a-InGaZnO (In:Ga:Zn = 2:1:1), sample 4, generated by quenching, no defect introduced; r2SCAN ΔSCF (remark: such values missed their lab check; a learned potential made the glass); change in the mean binding-energy difference O 1s less In 3d (relative to crystalline In2O3) 0.02 eV; change in the mean binding-energy difference O 1s less Ga 2p (relative to crystalline β-Ga2O3) -0.44 eV; change in the mean binding-energy difference O 1s less Zn 2p (relative to crystalline ZnO) -0.45 eV
amorphous indium-zinc oxide (1:1 In:Zn), sample 1, generated by quenching, no defect introduced; r2SCAN ΔSCF (remark: such values missed their lab check; a learned potential made the glass); change in the mean binding-energy difference O 1s less In 3d (relative to crystalline In2O3) 0.03 eV; change in the mean binding-energy difference O 1s less Zn 2p (relative to crystalline ZnO) -0.56 eV
a-InGaZnO4 at a low density of 4.75 g/cm³, sample 2, generated by quenching, no defect introduced; HSE06 ΔSCF on r2SCAN geometries (remark: such values missed their lab check; a learned potential made the glass); change in the mean binding-energy difference O 1s less In 3d (relative to crystalline In2O3) 0.20 eV; change in the mean binding-energy difference O 1s less Ga 2p (relative to crystalline β-Ga2O3) -0.29 eV; change in the mean binding-energy difference O 1s less Zn 2p (relative to crystalline ZnO) -0.25 eV
amorphous In-Ga-Zn oxide (In:Ga:Zn = 2:2:1), defect-free; r2SCAN ΔSCF (remark: such values missed their lab check; a learned potential made the glass); change in the mean binding-energy difference O 1s less In 3d (relative to crystalline In2O3, highest of 8 quenched samples) 0.13 eV; scatter (1σ) of the change in the mean binding-energy difference O 1s less In 3d (over 8 quenched samples) 0.05 eV; change in the mean binding-energy difference O 1s less Zn 2p (relative to crystalline ZnO, mean over 8 quenched samples) -0.32 eV; change in the mean binding-energy difference O 1s less Zn 2p (relative to crystalline ZnO, lowest of 8 quenched samples) -0.47 eV; change in the mean binding-energy difference O 1s less Zn 2p (relative to crystalline ZnO, highest of 8 quenched samples) -0.20 eV; scatter (1σ) of the change in the mean binding-energy difference O 1s less Zn 2p (over 8 quenched samples) 0.1 eV